Simulation summary

* N-decorated O vacancy near the interface of amorphous HfO<sub>2</sub> on amorphous InGa<sub>3</sub>Zn<sub>2</sub>O<sub>8</sub>, a-InGa<sub>3</sub>Zn<sub>2</sub>O<sub>8</sub> side of interface 1, d = 0.7 Å: HSE (remark: one site in one model; the glass itself may hold the carrier; includes a wider rearrangement of the stack; this method missed its lab check) E(+4/+3) − E<sub>V</sub>, with E<sub>V</sub> of amorphous InGa<sub>3</sub>Zn<sub>2</sub>O<sub>8</sub> 2.02 eV, E(+3/+2) − E<sub>V</sub>, with E<sub>V</sub> of amorphous InGa<sub>3</sub>Zn<sub>2</sub>O<sub>8</sub> 2.46 eV, E(+2/+1) − E<sub>V</sub>, with E<sub>V</sub> of amorphous InGa<sub>3</sub>Zn<sub>2</sub>O<sub>8</sub> 2.74 eV, E(+1/-1) − E<sub>V</sub>, with E<sub>V</sub> of amorphous InGa<sub>3</sub>Zn<sub>2</sub>O<sub>8</sub> 2.75 eV
* gas-phase reaction Nb(NEt2)5 → Nb(NHEt)(NEt2)4 + C2H4: transition-state theory on ωB97M-V//PBE0-D3(BJ) (remark: not checked against measurements) log10 of the high-pressure-limit unimolecular rate constant k∞ in s⁻¹ at 200 °C -16.7, log10 of the high-pressure-limit unimolecular rate constant k∞ in s⁻¹ at 300 °C -11.4, log10 of the high-pressure-limit unimolecular rate constant k∞ in s⁻¹ at 400 °C -7.6
* polar o-phase (Pca21) ZrO<sub>2</sub>(001) capacitor with SrO-terminated SrVO<sub>3</sub>(001) top and bottom electrodes shorted together, 8 cation planes thick, cubic perovskite SrVO3 strained to fit the film, abrupt single-domain model, polarization counted from cubic fluorite: LDA on r2SCAN+rVV10 geometries (remark: not checked against measurements; the electrode is strained by up to 6.3%; sensitive to spin) out-of-plane electric field in the film (negative when opposite to the polarization) 1.3 MV/cm
* single Ta adatom on clean AlN(10-10): r2SCAN+rVV10 (remark: this method missed its lab check on metal adatoms) atomic adsorption energy with respect to the isolated atom (negative means binding) -4.665 eV
* Si-C bond oxidation by H<sub>2</sub>O<sub>2</sub>(aq) (low-k organosilicate, cluster model SiF<sub>3</sub>-CH<sub>3</sub>), stepwise oxidative pathway, 1 M etchant, 3 added explicit waters: PBE0-D3(BJ)/SMD//B3LYP-D4 (remark: this method missed its lab check) Δ‡G at 25 °C (greatest increase from the reactants or any preceding local minimum) 122.5 kJ mol⁻¹, log10 of the per-bond transition state theory rate in s⁻¹ at 25 °C in 1 M etchant -8.7
* the gas-phase dissociative ionization e⁻ + SiMe2(OSiMe3)2 → (CH3)3SiOSi(CH3)OSi(CH3)3⁺ + CH3 + 2 e⁻, parent molecule: octamethyltrisiloxane: B2GP-PLYP-D3(BJ)//ωB97X-D3(BJ) (remark: not checked against measurements) thermochemical threshold at 0 K 9.44 eV
* Si(111):H (1 H per top Si), etch step (*Si)SiH3 + H(g) → *Si• + SiH4(g) (H• breaking the last Si-Si back bond), in-plane cell area of 1.15 nm²: r2SCAN+rVV10 (remark: this method missed its lab check on barriers; no saddle was found; semilocal DFT tends to lower or remove radicals' barriers) reaction barrier relative to the initial structure of the pathway 0.00 eV, overall activation barrier including desorption (largest uphill energy difference from any state to a later one) 0.18 eV
* bare Ru(0001), reaction W(CO)6 → W(CO)5* + CO* (dissociative adsorption), 1.01 nm² cell: r2SCAN+rVV10 (remark: this method missed its lab check on barriers; a lower path may exist) ΔE‡ (from an intermediate) 0.24 eV, E<sub>TS</sub> relative to separated reactants -3.83 eV, ΔE‡_rev (referenced to an intermediate) 0.49 eV
* the gas-phase reaction cyclo[CH(SiH3)CHCHCHCH] → cyclo[C(SiH2)CHCHCHCH] + H2: ωB97M(2)//PBE0-D3(BJ) (remark: not checked against measurements) molar reaction enthalpy at 298 K 190.1 kJ mol⁻¹
* H-terminated 4H-SiC(000-1), reaction H* + H* → H2(g) (recombinative desorption) at two neighbouring top atoms (C-H and C-H), surface supercell of 0.98 nm²: HSE06-D3(BJ)//r2SCAN+rVV10 (remark: not checked against measurements) reaction energy with products at infinite separation 4.39 eV
* In-Zn-O in the amorphous phase (In:Zn at. ratio 1:1), O atom (bonded to 4 Zn; 3.68 Å from the defect) at interstitial H (charge +1; as a hydroxyl; nearest metals Zn at 2.4 Å, In at 2.5 Å, Zn at 2.6 Å, In at 2.7 Å and Zn at 2.7 Å): LAK on r2SCAN geometries (remark: such values missed their lab check; a learned potential made the glass; includes a lasting rearrangement of the glass) oxygen-17 quadrupolar coupling C_Q 2.38 MHz
* the reaction CH3C* → CH2C* + H* on Mo/N-terminated β-Mo2N(001): harmonic transition-state theory on RPBE//rev-vdW-DF2 log10 of the rate constant of the forward reaction in s⁻¹ at 200 °C 9.7, log10 of the rate constant of the forward reaction in s⁻¹ at 300 °C 10.3, log10 of the rate constant of the forward reaction in s⁻¹ at 400 °C 10.7, log10 k<sub>b</sub> (s⁻¹ per site, unit coverages) at 300 °C 8.0